{"formula": "MgHf2Ag", "sg": "P4mm", "xc": "DFT (r2SCAN)", "shear modulus G [GPa]": 52.1, "Young's modulus [GPa]": 130, "Poisson ratio (ν)": 0.25, "mass density [g/cm³]": 9.85, "bulk modulus (K) [GPa]": 86.9, "elastic anisotropy index Aᵁ": 0.95}
{"formula": "TlCu3Br8", "sg": "Pm", "xc": "r2SCAN+U+rVV10", "net magnetization [μ_B/atom]": 0.13}
{"formula": "In3AsSe2S", "sg": "Pmn21", "xc": "r2SCAN+rVV10", "elastic constant C11 [GPa]": 76.0, "elastic constant C12 [GPa]": 8.7, "elastic constant C13 [GPa]": 21.9, "elastic constant C22 [GPa]": 58.3, "elastic constant C23 [GPa]": 22.7, "elastic constant C33 [GPa]": 40.0}
{"formula": "K5AgP2", "sg": "P63/mmc", "xc": "r2SCAN+rVV10", "CBM effective mass [m0]": 0.28}
{"formula": "Ti2CoIn", "sg": "P4/mmm", "xc": "DFT (r2SCAN)", "net magnetization [μ_B/atom]": 0.00}
{"formula": "YCu2GaSi", "sg": "I4mm", "xc": "DFT (r2SCAN)", "imaginary part of the dielectric constant due to interband transitions at 3 eV": 11, "imaginary part of the dielectric constant due to interband transitions at 5 eV": 9.1}
{"formula": "V6SiP", "sg": "Pm-3", "xc": "DFT (r2SCAN)", "R(450 nm) [%]": 60, "R(550 nm) [%]": 61, "R(633 nm) [%]": 60, "R(650 nm) [%]": 59}
{"formula": "Ba3Ta2N5F2", "sg": "I4/mmm", "xc": "DFT (r2SCAN)", "unscreened Drude plasma frequency ħω_p [eV]": 2.15, "lowest unscreened intraband plasma energy over electric-field directions [eV]": 0.05, "energy of the lowest plasmon mode [eV]": 13.09, "threshold photon energy ħω_ib for interband absorption [eV]": 0.88, "fraction of incident sunlight absorbed by an opaque specimen [%]": 76, "T_lum (film thickness 10 nm) [%]": 66}
{"formula": "NaInNpBr6", "sg": "P-31c", "xc": "r2SCAN+rVV10", "ab-plane hole mass [m0]": 0.96, "c-axis hole effective mass [m0]": 0.66}
{"formula": "VCo6Si", "sg": "P4/mmm", "xc": "DFT (r2SCAN)", "lightness in the CIE L*a*b* color space": 84, "CIELAB a*": -2, "CIELAB b*": 5, "CIELAB chroma C*": 5}
{"formula": "ordered Ti2Ga2.5Al0.5", "sg": "P4/m", "xc": "DFT (r2SCAN)", "unscreened Drude plasma frequency ħω_p [eV]": 3.65, "lowest unscreened intraband plasma energy over electric-field directions [eV]": 3.07, "energy of the lowest plasmon mode [eV]": 16.24, "fraction of incident sunlight absorbed by an opaque specimen [%]": 46, "T_lum (film thickness 10 nm) [%]": 23, "width of the photon-energy range with hyperbolic dispersion [eV]": 0.00}
{"formula": "Ba2InTiTe5", "sg": "Cmc21", "xc": "r2SCAN+rVV10", "net magnetization [μ_B/atom]": 0.00}